Simulation summary

Formula, Symmetry, Case, Method, Remark, Energy of formation [eV/atom], experiment
WSTe, R3m, "sheet, 1 layer", PBE+D3(BJ), -, -0.3, -
trigonal TaSi₂C₃, #156, -, PET-OMat-S (machine-learned potential), -, 0.0, -
tetragonal Pb₂Sn₂TeSe₃, #139, -, rev-vdW-DF2, doubtful: it includes the strain energy of another functional's geometry, -0.4, -
orthorhombic Mg₆Zn₂Te₇Se, #44, -, GGA-PBEsol, -, -0.7, -
rhombohedral Ag₂TaNbO₆, #148, -, LDA, doubtful: it includes the strain energy of another functional's geometry, -2.3, -
altaite (lead telluride), -, -, WC, -, -0.4, formation enthalpy -69.5 kJ/mol
orthorhombic Mg₅Al₂Zn, #38, -, GGA-PBEsol, -, 0.0, -
trigonal VMoAs₂, #164, -, LDA, doubtful: it includes the strain energy of another functional's geometry, -0.4, -
AlInTeSe, -, freestanding sheet, MACE-MPA-0+D3(BJ) (machine-learned potential), -, -0.4, -
θ-tantalum nitride, #187, -, GGA-PBE, -, -1.2, TaN (hexagonal): formation enthalpy -252.5 kJ/mol
rhombohedral Mg₄AlSb, #166, -, LDA, doubtful: it includes the strain energy of another functional's geometry, -0.1, -
Ti2WSi3Ge3, C2, -, PET-OMAD-S (machine-learned potential), -, -0.5, -
trigonal In₃GaSe₂S₂, #156, -, PBE+D3(BJ), -, -0.5, -
LiMg2Sn, Cm, -, LDA, -, -0.2, -
Ge2BiSbSe5, Cm, -, PBE+rVV10L, doubtful: it includes the strain energy of another functional's geometry, -0.2, -
hexagonal Zr₁₂Co₂AlInSb₂, #174, -, MACE-MPA-0 (machine-learned potential), -, -0.4, -
orthorhombic WMoSi₄, #59, -, PET-OMat-S (machine-learned potential), -, -0.4, -
Ge₄TeSe₃, -, freestanding sheet, SCAN, doubtful: it includes the strain energy of another functional's geometry, -0.1, -
tetragonal In₂SbBi, #99, -, PBE+D3(BJ), -, 0.0, -
Ta3Nb3As2P4, Cm, -, r²SCAN, doubtful: it includes the strain energy of another functional's geometry, -0.9, -
NiAs-type vanadium phosphide, #194, -, MACE-MPA-0 (machine-learned potential), -, -0.8, "formation enthalpy -1.322 eV/atom (298 K, relative to red phosphorus)"
orthorhombic W₂GeSi₃, #39, -, r2SCAN+rVV10, doubtful: it includes the strain energy of another functional's geometry, -0.2, -
monoclinic SnPbSi₄C₂Ge₄, #8, -, GGA-PBEsol, -, 0.4, -
monoclinic Al₂B₄N₃P₃, #8, -, PET-OMAD-S (machine-learned potential), -, -0.4, -
trigonal MnFeCo, #156, -, PET-OMat-S (machine-learned potential), -, 0.1, -
rhombohedral K₄HgP₂, #166, -, PET-MAD-S 1.6 (machine-learned potential), -, -0.5, -
rhombohedral GaAl₄Sb₅, #160, -, PET-MAD-S 1.6+D3(BJ) (machine-learned potential), -, -0.2, -
FeCoB2, Pmn21, -, GGA-PBEsol, -, -0.4, -
rhombohedral Co₃Ge₂Se₂, #166, -, r²SCAN, doubtful: it includes the strain energy of another functional's geometry, 0.0, -
monoclinic In₃GaP₃As, #8, -, r²SCAN, doubtful: it includes the strain energy of another functional's geometry, -0.4, -
NbWTe4, Cm, "sheet, 1 layer", r²SCAN, doubtful: it includes the strain energy of another functional's geometry, -0.3, -
CaF2-type nickel disilicide, -, -, PW91, doubtful: it includes the strain energy of another functional's geometry, -0.3, formation enthalpy -0.325 eV/atom (298 K)